Within r²SCAN, rhombohedral WHfC2 in R-3m, rhombohedral is found to have a net magnetic moment μ of 0.00 μB/atom.
Within r²SCAN, orthorhombic PdSr2H3 in Immm, orthorhombic is found to have a net magnetic moment μ of 0.00 μB/atom.